Computed values

Tl2ZrCl4Br2 in C2/m by HLE17 → conduction-band effective mass 3.08 mₑ
ilmenite-type SnCaO3, Fe_Sn, 1 in 8 by mBEEF → total magnetic moment per cell 2 Bohr magnetons, largest on-site spin moment 1.807 Bohr magnetons
CdPb5S6 (10-10) in P-3m1, no. 164, 3.6 Å film by HISS+SOC → IP 5.22 eV
GaBaP2O8 in C2/m, no. 12 by r2SCAN → lattice parameter a 8.109 angstrom, b-axis lattice constant 5.171 angstrom, c 7.778 angstrom
zircon-type CrLuO4 (110), 7.4 Å film by r2SCAN → N(E) within ~0.2 eV of EF 0.316 states/eV per atom, spin polarisation of the electronic states near the Fermi level 100 %, largest on-site spin moment 1.531 Bohr magnetons
Sc3C2Sb in P6_3/mmc, no. 194, V_Sc (q = 0) (6-fold site), 36-atom cell, from the pure elements by MS-B86bl (remark: doubtful: it includes the strain energy of another functional's geometry) → formation energy 8.28 eV
SnRhY2 (100) in P2_1/m, no. 11, 17.4 Å film by r2SCAN+D3(BJ) → work function 3.84 eV
SnZrSSe3 in Pm, no. 6 by LDA (remark: doubtful: it includes the strain energy of another functional's geometry) → ΔHf -0.86 eV/atom
Zn2Pt4Sc7Zr in R-3m, no. 166, far pair by HISS → N(E) within ~0.4 eV of EF 0.475 states/eV per atom
AgCuFe2O4 in P-6m2, neutral O vacancy (3-fold site), 32-atom cell by r2SCAN → maximum change in position of a host atom 0.253 angstrom
Mg2Rh5NiB2 in P4/mbm, neutral Ni vacancy, 40-atom cell, from the pure elements by r2SCAN → formation energy 1.26 eV
Al2CeGe2 in P-3m1, no. 164 by PBEsol → magnetic moment per atom 0.17 μB/atom
Co3Ir6Sc2Zr in C2/m, no. 12 by r2SCAN+rVV10 (remark: doubtful: the cells may be in different spin or electronic states, so their differences needn't come from the stated change) → mixing energy relative to ZrIr2Co and ScIr2Co in the P4/mmm structure -7.999 meV atom⁻¹
Al3As2Sb in Pm, no. 6, V_As (q = 0) (site 1 of 4), 48-atom cell, from the pure elements by MS-PBEl (remark: doubtful: it includes the strain energy of another functional's geometry) → formation energy 3.78 eV
Ni3Fe2Mn (100) in C2/m, no. 12, 7.4 Å film by LDA → N(E) within ~0.2 eV of EF 1.233 states/eV per atom, spin polarisation of the electronic states near the Fermi level -60.72 %, largest on-site spin moment 3.150 Bohr magnetons
L10 IrNb, W_Nb, 4.17% W by r2SCAN → N(E) within ~0.4 eV of EF 0.759 states/eV per atom
Cu2Ga2Te3S in C2 by r2SCAN → average distance between Te and its 4 nearest neighbours 2.608 angstrom, average distance between S and its 4 nearest neighbours 2.320 angstrom
AgInSn2 in P4/mmm, (110) surface, 7.0 Å film by r2SCAN → average distance from each atom to its closest neighbor 2.994 angstrom, film thickness (nucleus to nucleus) 4.978 angstrom, separation of the closest pair of atoms 2.858 angstrom
BiInAg (001) in Immm, no. 71, 17.6 Å film by r2SCAN → average distance from each atom to its closest neighbor 2.948 angstrom, film thickness (nucleus to nucleus) 16.19 angstrom, separation of the closest pair of atoms 2.877 angstrom
InAt3 in C2/m, no. 12, Mg_In, 1 in 8 by r2SCAN+D3(BJ) → lattice parameter a 7.478 angstrom, b-axis lattice constant 13.01 angstrom, c 7.377 angstrom, avg. dopant–NN distance (6 neighbors) 3.011 angstrom, change in average atomic volume -1.943 %
Ba3SiO5 in I4/mcm, no. 140, Br_O (next to 6 Ba), 1 in 20 by HSE06 → calculated largest Eg near the Fermi energy 5.060 eV, total magnetic moment per cell 1 Bohr magnetons, largest on-site spin moment 0.033 Bohr magnetons
Ga3NiCo2 (10-10) in P-3m1, no. 164, 7.0 Å film by PBEsol → work function 4.69 eV
In7Ni3 in Im-3m, no. 229, Pb_In (4-fold site), 1 in 28 by vdW-DF2 (remark: doubtful: it includes the strain energy of another functional's geometry) → energy of substitution 0.46 eV
GeSi5 in P2_1/m, no. 11 by HSE03 → calculated Eg 0.96 eV